Computed values

Cu3VTeS3 (R3m, #160); DFT (r2SCAN); shear modulus: 27 GPa; Young's modulus: 68 GPa
LaBiO4 (C2/c, #15); r²SCAN+rVV10; shear modulus: 62 GPa; Young's modulus: 160 GPa
V2MoRu (Fm-3m, #225); DFT (r2SCAN); shear modulus: 123 GPa; Young's modulus: 319 GPa
CaAgTeF (P4/nmm, #129); DFT (r2SCAN); shear modulus: 26 GPa; Young's modulus: 68 GPa
Cs2AgAu (Fm-3m, #225); r²SCAN+rVV10; shear modulus: 7 GPa; Young's modulus: 19 GPa
Na2Cu3(SeO3)4 (P-1); r²SCAN+U; shear modulus: 12 GPa; Young's modulus: 31 GPa
SnGeTe2 (P2/m); DFT (r2SCAN); shear modulus: 13 GPa; Young's modulus: 31 GPa
ordered Ga0.5Al0.5N (R3m, #160); DFT (r2SCAN); shear modulus: 121 GPa; Young's modulus: 304 GPa